{"formula": "Pt₄NiAlCo₄", "sg": "No. 65", "xc": "r2SCAN", "average distance from Co to its 14 nearest neighbors [Å]": 2.801}
{"formula": "Cr₉Co₂Ir", "sg": "No. 71", "xc": "PBEsol", "average distance from Co to its 14 nearest neighbors [Å]": 2.602}